DFT results

## K2TeBr4 (#139)
r²SCAN+rVV10 results
occupation n_3p per K atom: 6.0
occupied K 3p band centre relative to the VBM: -13.29 eV
occupation n_5s per Te atom: 2.0
occupied Te 5s band centre relative to the VBM: -10.27 eV
occupation n_5p per Te atom: 3.6
occupied Te 5p band centre relative to the VBM: -2.57 eV

## SrNiP (P63/mmc)
DFT-r2SCAN results
occupation n_3d per Ni atom: 9.0
centre of gravity of the occupied Ni 3d states with respect to the Fermi energy: -1.60 eV
occupation n_3p per P atom: 4.4
centre of gravity of the occupied P 3p states with respect to the Fermi energy: -3.11 eV

## SnRhNiSc (#216)
DFT-r2SCAN results
occupation n_5s per Sn atom: 1.3
centre of gravity of the occupied Sn 5s states with respect to the Fermi energy: -8.67 eV
occupation n_5p per Sn atom: 3.1
centre of gravity of the occupied Sn 5p states with respect to the Fermi energy: -3.85 eV

## HfAgSi2O7 (#5)
DFT-r2SCAN results
occupation n_2p per O atom: 5.1
occupied O 2p band centre relative to the VBM: -2.87 eV

## In3Pd12Sc (#123)
DFT-r2SCAN results
occupation n_3d per Sc atom: 1.7
centre of gravity of the occupied Sc 3d states with respect to the Fermi energy: -2.46 eV
occupation n_4d per Pd atom: 9.3
centre of gravity of the occupied Pd 4d states with respect to the Fermi energy: -2.52 eV
occupation n_5s per In atom: 1.1
centre of gravity of the occupied In 5s states with respect to the Fermi energy: -5.83 eV

## Pt6CuGa (Fm-3m)
DFT-r2SCAN results
occupation n_5d per Pt atom: 8.9
centre of gravity of the occupied Pt 5d states with respect to the Fermi energy: -3.43 eV
occupation n_3d per Cu atom: 9.7
centre of gravity of the occupied Cu 3d states with respect to the Fermi energy: -2.06 eV
occupation n_4s per Ga atom: 1.3
centre of gravity of the occupied Ga 4s states with respect to the Fermi energy: -6.90 eV

## Sn2SrF6 (#15)
DFT-r2SCAN results
occupation n_5s per Sn atom: 1.6
occupied Sn 5s band centre relative to the VBM: -3.29 eV
occupation n_5p per Sn atom: 0.9
occupied Sn 5p band centre relative to the VBM: -3.20 eV
occupation n_2p per F atom: 5.7
occupied F 2p band centre relative to the VBM: -3.85 eV

## Zn9Ag2Zr (#166)
DFT-r2SCAN results
occupation n_4d per Zr atom: 3.7
centre of gravity of the occupied Zr 4d states with respect to the Fermi energy: -2.03 eV
occupation n_4d per Ag atom: 9.9
centre of gravity of the occupied Ag 4d states with respect to the Fermi energy: -5.09 eV
occupation n_3d per Zn atom: 10
centre of gravity of the occupied Zn 3d states with respect to the Fermi energy: -8.04 eV

## TlH2PO4 (P21/c)
DFT-r2SCAN results
occupation n_3p per P atom: 1.1
occupied P 3p band centre relative to the VBM: -5.35 eV
occupation n_2p per O atom: 5.0
occupied O 2p band centre relative to the VBM: -3.05 eV

## Sc5HfIn4 (P4/mmm)
DFT-r2SCAN results
occupation n_5p per In atom: 2.5
centre of gravity of the occupied In 5p states with respect to the Fermi energy: -2.54 eV

## BiAg3O3 (#80)
DFT-r2SCAN results
occupation n_4d per Ag atom: 9.8
occupied Ag 4d band centre relative to the VBM: -3.20 eV
occupation n_6s per Bi atom: 1.7
occupied Bi 6s band centre relative to the VBM: -8.84 eV
occupation n_6p per Bi atom: 1.5
occupied Bi 6p band centre relative to the VBM: -3.99 eV

## Zr3InF15 (#167)
DFT-r2SCAN results
occupation n_5s per In atom: 0.4
occupied In 5s band centre relative to the VBM: -4.40 eV
occupation n_5p per In atom: 0.5
occupied In 5p band centre relative to the VBM: -2.61 eV
occupation n_4d per Zr atom: 1.4
occupied Zr 4d band centre relative to the VBM: -3.23 eV